Computed values

At the B3LYP level, zinc-blende gallium phosphide shows a formation energy of -0.55 eV per atom. In the lab, it shows a formation enthalpy of -102.5 kJ/mol (cubic, 298 K).
According to Boltzmann equation in r2SCAN+rVV10, MgZn4Te5 in I-4 (temperature: 300) has a BTE-calculated mean phonon thermal conductivity κph at 300 K using the r²SCAN functional of 14.27 W/mK, a lowest directional κL at 300 K (r2SCAN+vdW) of 13.67 W/mK, a κ_lat anisotropy (most conductive over least conductive direction) at T = 300 K in r2SCAN with a dispersion correction of 1.07, a mean fractional phonon linewidth ⟨Γ/ω⟩ at T = 300 K from vdW-corrected r²SCAN of 1.1 % and a r2SCAN BTE coherent share of κ_lat at 300 K of 0.85 %.